clean HfN(100) surface, recoil ejection of Hf from the surface, one trajectory with 10.5 eV imparted along the outward normal to Hf lying 0.14 Å below the uppermost atom and held to the surface by 5 Hf-N bonds, 0.82 nm² surface cell at 0 K / r2SCAN molecular dynamics / surface-normal KE of Hf (t = 178.86 fs) 1.14 eV / surface-normal KE of Hf (t = 226.57 fs) 0.85 eV